Calculations on Bi on As's site at the Ga core of the perfect 60° dislocation in gallium arsenide (No. 216) (Burgers vector 1/2⟨110⟩, line along ⟨110⟩, glide plane (111), core structure: glide set, with a 5/7 ring and a single period, one defect per 16.0 Å of line) with HSE06 on r2SCAN geometries (remark: the same calculation in r2SCAN missed its lab check in Si) yield a dislocation binding energy of the defect with charge 0, positive if attractive of 0.80 eV.